Relaxed structures from a DFT study of these cases:
- a 2-atom Fe cluster on hydroxylated monoclinic HfO2(-111), with 2.3 terminal OH and 2.3 bridging OH per nm²
- a single Fe adatom on hydroxylated monoclinic HfO2(-111), with 2.3 terminal OH and 2.3 bridging OH per nm²
- a 3-atom Fe cluster on hydroxylated monoclinic HfO2(-111), with 2.3 terminal OH and 2.3 bridging OH per nm²
- a 4-atom Fe cluster on hydroxylated monoclinic HfO2(-111), with 2.3 terminal OH and 2.3 bridging OH per nm²
- a 5-atom Fe cluster on hydroxylated monoclinic HfO2(-111), with 2.3 terminal OH and 2.3 bridging OH per nm²
- a 6-atom Fe cluster on hydroxylated monoclinic HfO2(-111), with 2.3 terminal OH and 2.3 bridging OH per nm²

They can include metastable forms and reference structures, such as a clean host or a free molecule. Learned potentials proposed many of the starting structures, and made any amorphous part.

A slab (Fe6H12Hf36O78, net moment 18 μB), relaxed in PBEsol with the first 45 atoms held:
132
Lattice="11.8704 0 0 -4.9449 11.0328 0 0 0 29.8" pbc="T T F"
H 5.752 0.768 2.002
H 0.146 4.445 2.002
H 6.412 8.123 2.002
O 6.536 0.736 2.554
O 0.931 4.414 2.554
O 7.197 8.091 2.554
H 7.313 2.318 2.788
H 1.708 5.995 2.788
H -3.897 9.673 2.788
O 7.826 3.063 3.194
O 2.221 6.74 3.194
O -3.384 10.418 3.194
O 10.59 0.437 3.717
O 4.985 4.115 3.717
O -0.62 7.792 3.717
O 4.18 0.523 3.891
O -1.425 4.201 3.891
O 4.84 7.878 3.891
O 1.743 1.993 4.308
Hf 9.5 2.306 4.263
O 8.008 5.67 4.308
Hf 3.895 5.984 4.263
O 2.403 9.348 4.308
Hf -1.71 9.662 4.263
Hf 6.26 0.164 4.484
O 8.253 0.694 4.527
Hf 3.756 2.563 4.467
Hf 0.655 3.842 4.484
O 2.648 4.372 4.527
Hf -1.849 6.241 4.467
Hf 6.92 7.519 4.484
O -2.957 8.05 4.527
Hf 4.416 9.918 4.467
Hf 0.508 0.409 4.787
Hf 6.773 4.087 4.787
Hf 1.168 7.764 4.787
O 5.818 2.115 5.187
O 0.212 5.793 5.187
O 6.478 9.47 5.187
O -0.556 2.245 5.378
O 5.71 5.923 5.378
O 0.105 9.6 5.378
O 8.502 3.201 5.728
O 2.897 6.879 5.728
O -2.708 10.556 5.728
O 3.701 2.787 6.44
O -1.906 6.457 6.431
O 4.376 10.135 6.43
O 6.606 0.168 6.806
O 1.017 3.835 6.805
O 7.291 7.516 6.798
O 0.21 0.295 6.941
O 6.47 3.975 6.941
O 0.869 7.662 6.949
Hf 5.464 1.992 7.321
Hf -0.118 5.664 7.304
Hf 6.162 9.324 7.281
Hf -0.268 2.295 7.522
Hf 6.008 5.966 7.539
O 4.206 0.409 7.584
O -1.394 4.085 7.574
O 4.886 7.77 7.577
Hf 0.389 9.653 7.602
O 9.618 1.681 7.674
Hf 8.505 3.497 7.738
O 4.035 5.357 7.695
Hf 2.907 7.169 7.732
O -1.582 9.042 7.719
Hf -2.692 10.849 7.751
Hf 8.362 0.124 7.966
Hf 2.784 3.794 8.025
Hf -2.814 7.452 8.019
O 1.746 1.806 8.341
O 8.021 5.469 8.346
O 2.458 9.162 8.309
O 7.22 1.954 8.543
O 1.641 5.641 8.515
O -3.974 9.304 8.547
O -1.081 6.618 8.848
O 5.215 10.332 8.843
O 4.519 2.93 8.91
O -0.317 2.554 9.561
O 5.983 6.264 9.569
O 0.441 9.986 9.625
O 8.811 3.517 9.883
O 3.233 7.216 9.884
O -2.42 10.924 9.928
O 8.057 0.009 10.069
O 2.406 3.711 10.121
O -3.214 7.308 10.118
Hf 1.408 1.686 10.434
Hf 2.161 9.032 10.416
Hf 7.736 5.368 10.484
Hf 7.614 1.958 10.735
Hf -3.604 9.32 10.73
O 0.019 5.043 10.804
Hf 1.999 5.662 10.758
O 6.292 8.782 10.842
Hf 5.151 10.572 10.791
Hf -1.138 6.824 10.911
O 0.899 7.486 10.862
O 0.229 0.102 11.023
O 5.624 1.425 11.033
Hf 4.495 3.322 10.968
Hf -1.282 3.482 11.046
O 6.519 3.796 10.963
Hf 5.022 7.174 11.044
O -1.539 8.902 11.138
Hf -0.651 10.86 11.22
O 9.633 1.587 11.423
O 3.166 1.707 11.445
O 4.016 5.33 11.444
O 3.958 9.02 11.526
O 9.489 5.242 11.57
O 0.386 2.682 12.122
O 6.694 6.386 12.093
O 1.423 10.063 12.095
H 1.939 10.881 12.369
H 7.287 7.096 12.478
H 0.893 3.407 12.552
O 7.411 1.414 12.797
O 1.612 5.665 12.838
O -3.605 8.573 12.756
Fe -1.526 8.666 13.142
Fe 0.285 7.193 13.2
H 8.23 1.445 13.32
Fe 5.468 1.554 13.341
Fe 3.425 2.149 13.293
H 2.383 5.519 13.417
H 7.738 9.05 13.418
Fe 0.532 9.497 13.75
Fe -1.089 10.973 14

A slab (Fe6H12Hf36O78, net moment 18 μB), relaxed in rev-vdW-DF2 with the first 45 atoms held:
132
Lattice="11.8704 0 0 -4.9449 11.0328 0 0 0 29.8" pbc="T T F"
H 5.752 0.768 2.002
H 0.146 4.445 2.002
H 6.412 8.123 2.002
O 6.536 0.736 2.554
O 0.931 4.414 2.554
O 7.197 8.091 2.554
H 7.313 2.318 2.788
H 1.708 5.995 2.788
H -3.897 9.673 2.788
O 7.826 3.063 3.194
O 2.221 6.74 3.194
O -3.384 10.418 3.194
O 10.59 0.437 3.717
O 4.985 4.115 3.717
O -0.62 7.792 3.717
O 4.18 0.523 3.891
O -1.425 4.201 3.891
O 4.84 7.878 3.891
O 1.743 1.993 4.308
Hf 9.5 2.306 4.263
O 8.008 5.67 4.308
Hf 3.895 5.984 4.263
O 2.403 9.348 4.308
Hf -1.71 9.662 4.263
Hf 6.26 0.164 4.484
O 8.253 0.694 4.527
Hf 3.756 2.563 4.467
Hf 0.655 3.842 4.484
O 2.648 4.372 4.527
Hf -1.849 6.241 4.467
Hf 6.92 7.519 4.484
O -2.957 8.05 4.527
Hf 4.416 9.918 4.467
Hf 0.508 0.409 4.787
Hf 6.773 4.087 4.787
Hf 1.168 7.764 4.787
O 5.818 2.115 5.187
O 0.212 5.793 5.187
O 6.478 9.47 5.187
O -0.556 2.245 5.378
O 5.71 5.923 5.378
O 0.105 9.6 5.378
O 8.502 3.201 5.728
O 2.897 6.879 5.728
O -2.708 10.556 5.728
O -1.912 6.453 6.446
O 4.37 10.13 6.445
O 3.695 2.781 6.455
O 6.61 0.166 6.82
O 1.02 3.831 6.82
O 7.293 7.514 6.816
O 0.207 0.291 6.959
O 6.468 3.97 6.961
O 0.863 7.655 6.969
Hf 5.466 1.993 7.343
Hf -0.119 5.666 7.328
Hf 6.162 9.327 7.304
O 4.205 0.408 7.61
Hf -0.269 2.289 7.55
O -1.395 4.083 7.604
Hf 6.006 5.962 7.568
O 4.885 7.768 7.607
Hf 0.387 9.648 7.629
O 9.615 1.673 7.684
O 4.032 5.347 7.704
Hf 2.905 7.16 7.75
O -1.585 9.032 7.735
Hf 8.504 3.49 7.758
Hf -2.693 10.844 7.77
Hf 8.359 0.114 7.996
Hf -2.817 7.438 8.05
Hf 2.78 3.781 8.053
O 2.457 9.155 8.336
O 1.75 1.799 8.375
O 8.024 5.464 8.38
O 7.216 1.948 8.58
O 1.639 5.628 8.554
O -3.978 9.301 8.585
O -1.083 6.607 8.893
O 5.218 10.333 8.885
O 4.522 2.927 8.951
O -0.325 2.529 9.605
O 5.974 6.238 9.615
O 0.427 9.975 9.662
O 8.81 3.506 9.922
O 3.244 7.206 9.916
O -2.41 10.918 9.974
O 3.101 11.026 10.118
O 2.403 3.689 10.173
O -3.213 7.301 10.173
Hf 1.416 1.679 10.49
Hf 7.736 5.353 10.536
Hf 2.153 9.02 10.455
Hf 7.602 1.943 10.795
O 0.012 5.027 10.838
Hf 1.987 5.652 10.811
Hf -3.61 9.309 10.782
Hf 5.145 10.561 10.849
O 0.897 7.471 10.87
O 6.284 8.761 10.865
O 5.612 1.404 11.05
Hf 4.488 3.296 11.025
O 6.514 3.784 11.031
Hf -1.131 6.827 10.976
O 0.229 0.093 11.088
Hf -1.287 3.466 11.106
Hf 5.012 7.158 11.104
O -1.543 8.894 11.254
Hf -0.649 10.851 11.297
O 9.627 1.57 11.486
O 4.006 5.312 11.51
O 3.146 1.69 11.574
O 9.484 5.233 11.644
O 3.944 9.007 11.607
O 0.382 2.67 12.195
O 6.686 6.362 12.17
O 1.366 9.997 12.164
H 1.898 10.787 12.459
H 0.88 3.384 12.649
H 7.263 7.051 12.589
O -3.641 8.663 12.845
O 7.396 1.41 12.871
O 1.599 5.607 12.911
Fe -1.573 8.648 13.304
H 8.211 1.442 13.399
Fe 3.425 2.207 13.449
Fe 5.469 1.539 13.506
H 2.382 5.484 13.48
Fe 0.178 7.023 13.459
H 7.65 9.118 13.476
Fe 0.505 9.384 13.885
Fe -1.073 10.954 14.127

A slab (Fe6H12Hf36O78, net moment 18 μB), relaxed in PBEsol with the first 45 atoms held:
132
Lattice="11.8704 0 0 -4.9449 11.0328 0 0 0 29.8" pbc="T T F"
H 5.752 0.768 2.002
H 0.146 4.445 2.002
H 6.412 8.123 2.002
O 6.536 0.736 2.554
O 0.931 4.414 2.554
O 7.197 8.091 2.554
H 7.313 2.318 2.788
H 1.708 5.995 2.788
H -3.897 9.673 2.788
O 7.826 3.063 3.194
O 2.221 6.74 3.194
O -3.384 10.418 3.194
O 10.59 0.437 3.717
O 4.985 4.115 3.717
O -0.62 7.792 3.717
O 4.18 0.523 3.891
O -1.425 4.201 3.891
O 4.84 7.878 3.891
O 1.743 1.993 4.308
Hf 9.5 2.306 4.263
O 8.008 5.67 4.308
Hf 3.895 5.984 4.263
O 2.403 9.348 4.308
Hf -1.71 9.662 4.263
Hf 6.26 0.164 4.484
O 8.253 0.694 4.527
Hf 3.756 2.563 4.467
Hf 0.655 3.842 4.484
O 2.648 4.372 4.527
Hf -1.849 6.241 4.467
Hf 6.92 7.519 4.484
O -2.957 8.05 4.527
Hf 4.416 9.918 4.467
Hf 0.508 0.409 4.787
Hf 6.773 4.087 4.787
Hf 1.168 7.764 4.787
O 5.818 2.115 5.187
O 0.212 5.793 5.187
O 6.478 9.47 5.187
O -0.556 2.245 5.378
O 5.71 5.923 5.378
O 0.105 9.6 5.378
O 8.502 3.201 5.728
O 2.897 6.879 5.728
O -2.708 10.556 5.728
O 3.708 2.79 6.424
O -1.913 6.457 6.432
O 4.378 10.138 6.44
O 6.623 0.151 6.794
O 1.005 3.841 6.786
O 7.288 7.527 6.81
O 6.466 3.978 6.932
O 0.868 7.665 6.948
O 0.209 0.289 6.95
Hf 5.496 1.976 7.281
Hf -0.132 5.659 7.293
Hf 6.164 9.332 7.294
Hf -0.266 2.287 7.547
Hf 5.997 5.973 7.532
O 4.214 0.419 7.55
O -1.392 4.073 7.571
O 4.878 7.776 7.562
Hf 0.387 9.651 7.583
O 9.636 1.663 7.706
O 4.027 5.377 7.702
O -1.587 9.039 7.711
Hf -2.693 10.86 7.744
Hf 8.51 3.482 7.752
Hf 2.901 7.195 7.752
Hf 8.362 0.112 7.996
Hf 2.758 3.815 7.961
Hf -2.828 7.465 8.031
O 1.768 1.82 8.32
O 7.998 5.459 8.343
O 2.42 9.166 8.365
O 7.231 1.948 8.505
O 1.631 5.648 8.509
O -3.968 9.314 8.588
O 4.536 2.991 8.825
O -1.104 6.584 8.844
O 5.206 10.273 8.886
O -0.269 2.565 9.582
O 5.992 6.335 9.576
O 0.391 10 9.596
O 8.826 3.515 9.91
O 3.229 7.227 9.91
O -2.354 10.953 9.867
O 8.05 0.009 10.089
O 2.433 3.701 10.055
O -3.203 7.314 10.12
Hf 1.498 1.71 10.459
Hf 7.709 5.36 10.458
Hf 2.098 9.087 10.507
Hf 2.008 5.646 10.732
O 5.581 1.435 10.801
Hf 7.585 1.936 10.796
Hf 4.493 3.253 10.777
O 0.019 5.032 10.804
Hf -3.537 9.362 10.777
Hf 5.174 10.581 10.833
O 0.256 0.132 10.904
O 6.494 3.785 10.92
Hf -1.087 6.857 10.88
O 0.921 7.458 10.927
Hf -1.248 3.431 11.093
Hf 5.025 7.185 11.079
O 6.374 8.805 11.104
Hf -0.653 10.905 11.148
O -1.442 8.862 11.166
O 9.68 1.556 11.437
O 4.02 5.293 11.428
O 3.933 9.03 11.54
O 3.262 1.781 11.555
O 9.43 5.196 11.621
O 0.468 2.651 12.111
O 6.632 6.276 12.102
O 1.079 10.107 12.106
H 0.962 3.392 12.544
O -2.46 10.428 12.539
H 1.611 10.879 12.503
O 7.312 1.318 12.717
H 7.247 6.745 12.743
O 1.701 5.2 12.807
H 2.054 0.077 13.083
Fe -2.013 8.499 13.123
Fe -2.184 6.13 13.242
H 8.117 1.288 13.261
H 2.542 5.183 13.3
Fe 0.066 6.003 13.639
Fe -3.189 7.358 14.841
Fe -0.899 7.625 14.987
Fe -1.558 5.503 15.356

A slab (Fe6H12Hf36O78, net moment 18 μB), relaxed in rev-vdW-DF2 with the first 45 atoms held:
132
Lattice="11.8704 0 0 -4.9449 11.0328 0 0 0 29.8" pbc="T T F"
H 5.752 0.768 2.002
H 0.146 4.445 2.002
H 6.412 8.123 2.002
O 6.536 0.736 2.554
O 0.931 4.414 2.554
O 7.197 8.091 2.554
H 7.313 2.318 2.788
H 1.708 5.995 2.788
H -3.897 9.673 2.788
O 7.826 3.063 3.194
O 2.221 6.74 3.194
O -3.384 10.418 3.194
O 10.59 0.437 3.717
O 4.985 4.115 3.717
O -0.62 7.792 3.717
O 4.18 0.523 3.891
O -1.425 4.201 3.891
O 4.84 7.878 3.891
O 1.743 1.993 4.308
Hf 9.5 2.306 4.263
O 8.008 5.67 4.308
Hf 3.895 5.984 4.263
O 2.403 9.348 4.308
Hf -1.71 9.662 4.263
Hf 6.26 0.164 4.484
O 8.253 0.694 4.527
Hf 3.756 2.563 4.467
Hf 0.655 3.842 4.484
O 2.648 4.372 4.527
Hf -1.849 6.241 4.467
Hf 6.92 7.519 4.484
O -2.957 8.05 4.527
Hf 4.416 9.918 4.467
Hf 0.508 0.409 4.787
Hf 6.773 4.087 4.787
Hf 1.168 7.764 4.787
O 5.818 2.115 5.187
O 0.212 5.793 5.187
O 6.478 9.47 5.187
O -0.556 2.245 5.378
O 5.71 5.923 5.378
O 0.105 9.6 5.378
O 8.502 3.201 5.728
O 2.897 6.879 5.728
O -2.708 10.556 5.728
O 3.703 2.788 6.439
O -1.918 6.454 6.447
O 4.373 10.137 6.456
O 6.626 0.146 6.809
O 1.01 3.839 6.8
O 7.292 7.527 6.828
O 0.206 0.284 6.971
O 6.463 3.975 6.952
O 0.864 7.661 6.967
Hf 5.497 1.978 7.303
Hf -0.132 5.662 7.316
Hf 6.162 9.334 7.318
O 4.212 0.417 7.576
Hf -0.267 2.283 7.573
O -1.393 4.071 7.598
Hf 5.997 5.97 7.559
O 4.876 7.773 7.584
Hf 0.387 9.646 7.611
O 9.635 1.654 7.721
O 4.026 5.368 7.717
O -1.59 9.03 7.725
Hf 8.508 3.475 7.773
Hf 2.899 7.188 7.77
Hf -2.693 10.853 7.763
Hf 8.358 0.102 8.03
Hf 2.755 3.803 7.991
Hf -2.828 7.45 8.062
O 1.77 1.815 8.351
O 8.002 5.454 8.377
O 2.425 9.159 8.395
O 7.227 1.941 8.54
O 1.625 5.642 8.548
O -3.971 9.306 8.633
O 4.538 2.985 8.867
O -1.102 6.577 8.886
O 5.208 10.263 8.934
O -0.274 2.553 9.623
O 5.985 6.322 9.619
O 0.392 9.993 9.637
O 8.832 3.507 9.948
O 3.233 7.219 9.947
O -2.348 10.95 9.907
O 8.044 0 10.144
O 2.424 3.692 10.103
O -3.205 7.298 10.175
Hf 1.499 1.706 10.508
Hf 7.715 5.349 10.509
Hf 2.101 9.074 10.552
O 5.581 1.413 10.843
Hf 4.492 3.242 10.834
Hf 2.001 5.639 10.792
Hf -3.535 9.35 10.827
Hf 7.583 1.926 10.871
O 0.013 5.019 10.857
Hf -1.096 6.847 10.938
Hf 5.172 10.569 10.896
O 0.256 0.123 10.954
O 6.493 3.776 10.965
O 0.912 7.454 10.966
Hf -1.255 3.418 11.15
Hf 5.021 7.17 11.14
O 6.378 8.788 11.175
O -1.448 8.853 11.219
Hf -0.66 10.89 11.209
O 9.68 1.542 11.507
O 4.02 5.277 11.484
O 3.256 1.775 11.631
O 3.924 9.015 11.62
O 9.423 5.18 11.705
O 0.462 2.631 12.187
O 6.628 6.247 12.17
O 1.068 10.072 12.184
O -2.477 10.409 12.617
H 1.589 10.81 12.618
H 0.957 3.337 12.659
O 7.303 1.385 12.817
H 7.218 6.695 12.84
O 1.706 5.295 12.894
H 2.033 0.059 13.16
Fe -2.176 6.121 13.347
Fe -1.984 8.475 13.262
H 8.082 1.391 13.397
H 2.546 5.268 13.387
Fe 0.074 6.13 13.769
Fe 8.574 7.345 14.926
Fe -1.004 7.609 15.22
Fe -1.603 5.414 15.441
